First-principles data

Task: estimate the LAK ΔSCF on r²SCAN geometries result for an O atom (of a hydroxyl; neighbours Ga at 1.87 Å (which has 4 O), In at 2.15 Å (4 O); H at 1.007 Å; 1.01 Å from the defect) at an O vacancy holding two H (charge +2; as one H on metal and a hydroxyl; the missing O was bonded to 1 In, 1 Ga and 2 Zn; nearest metals In at 1.8 Å, Zn at 2.0 Å, Zn at 2.2 Å, Ga at 2.4 Å and Zn at 3.6 Å) in amorphous InGaZnO_x (In/Ga/Zn molar ratio 2/1/1) (remark: a learned potential made the glass; without the cell's charged background, about 0.2 eV higher per unit of positive charge).
Answer: O 1s binding energy relative to the average for oxygen in the defect-free film 2.19 eV

Q: What does HSE06 ΔSCF on r²SCAN geometries give for an O atom (of a hydroxyl; neighbours In at 2.25 Å (which has 6 O), In at 2.25 Å (6 O), In at 2.45 Å (5 O); H at 0.987 Å; 0.99 Å from the defect) at an O vacancy holding two H (charge +2; as one H on metal and a hydroxyl; the missing O was bonded to 3 In; nearest metals In at 2.1 Å, In at 2.1 Å, In at 2.3 Å, In at 3.4 Å and In at 3.6 Å) in amorphous In-Zn oxide (In:Zn = 5:1) (remark: a learned potential made the glass; includes a lasting rearrangement of the glass; without the cell's charged background, about 0.2 eV higher per unit of positive charge)?
A: The O 1s binding energy relative to the average for oxygen in the defect-free film is 1.22 eV.

Task: estimate the HSE06 ΔSCF on r²SCAN geometries result for an O atom (neighbours Ga at 1.85 Å (which has 4 O), Zn at 1.91 Å (3 O), Zn at 2.06 Å (4 O), Zn at 2.08 Å (3 O); 3.04 Å from the defect) at an O vacancy (charge 0; the missing O was bonded to 1 Ga and 3 Zn; nearest metals Ga at 1.6 Å, Zn at 1.7 Å, Zn at 2.5 Å, Zn at 2.6 Å and Zn at 3.7 Å) in low-density a-InGaZnO4 model with ρ = 5.24 g·cm⁻³ (remark: not checked against measurements; a learned potential made the glass).
Answer: O 1s binding energy relative to the average for oxygen in the defect-free film 0.60 eV

Q: What does HSE06 ΔSCF on r²SCAN geometries give for Br on O's site in bixbyite In2O3 (Ia-3) (charge +1, atom: O with 4 In at 2.07 to 2.24 Å, 4.4 Å from the defect) (remark: such values missed their lab check)?
A: The O 1s binding energy shift with respect to the pristine bulk is 0.70 eV.

Q: What does r²SCAN ΔSCF on r²SCAN+rVV10 geometries give for an O atom (bonded to C, and to Zn of the surface) of intact adsorbed acetic acid on hydroxylated wurtzite ZnO(0001), with 5.6 bridging OH per nm² (coverage 0.92 per nm²) (remark: not checked against measurements; the slab has an unscreened polarization field; at best metastable, as a reacted form is lower; a bond of the surface opens)?
A: The O 1s binding energy shift relative to O bonded to C in gas-phase AcOH is -4.39 eV, the O 1s BE shift, initial-state part (reference: O bonded to C in gas-phase AcOH) is -2.40 eV and the final-state relaxation contribution to the O 1s chemical shift from oxygen bonded to carbon in the free AcOH molecule is -1.99 eV.

Q: What does r²SCAN ΔSCF on r²SCAN+rVV10 geometries give for an O atom (in C5HF6O2; bonded to C, and to Ga of the surface) of reacted hexafluoroacetylacetone (enol) (split into C5HF6O2 (on Ga and O) and H (on O)) on bare (010) face of beta-Ga2O3 (adsorbate coverage of 0.73 per nm²) (remark: not checked against measurements; the surface is metastable, as it has a lower form; other products may be lower)?
A: The core-level O 1s binding-energy shift (relative to O bonded to C in gaseous Hhfac) is -1.46 eV, the initial-state part of the O 1s shift (relative to O bonded to C in gaseous Hhfac) is -0.49 eV and the final-state (screening) part of the O 1s shift (relative to O bonded to C in gaseous Hhfac) is -0.97 eV.

Q: What does PBEsol ΔSCF on HSE06 geometries give for an O atom (bonded to 2 Si at 1.67 Å and 1 Na at 2.37 Å; bonded to the added Na; 4.3 Å into the amorphous SiO2 from the interface) at interstitial Na (charge +1; 2.9 Å into the amorphous SiO2 from the interface) in a stack of SiO2/Si3N4 interface (remark: atoms' shifts narrowly missed their lab check; one small model of the interface)?
A: The EB(O 1s, with defect) − EB(O 1s, same atom without defect) is 1.04 eV, the O 1s binding-energy shift excluding final-state screening, vs. the same atom with no defect is 1.13 eV and the final-state relaxation contribution to the O 1s BE shift vs. the same atom with no defect is -0.09 eV.

Task: estimate the LAK ΔSCF on r²SCAN geometries result for an O atom (neighbours Zn at 2.02 Å (which has 5 O), In at 2.09 Å (4 O), In at 2.32 Å (5 O), In at 2.33 Å (5 O); 2.53 Å from the defect) at an O vacancy (charge +2; the missing O was bonded to 1 In, 1 Ga and 1 Zn; nearest metals Zn at 2.1 Å, Ga at 2.4 Å, In at 2.5 Å, In at 3.0 Å and Zn at 3.0 Å) in amorphous InGaZnO_x (In/Ga/Zn molar ratio 4/2/3) (remark: not checked against measurements; a learned potential made the glass; without the cell's charged background, about 0.2 eV higher per unit of positive charge).
Answer: O 1s binding energy relative to the average for oxygen in the defect-free film 0.11 eV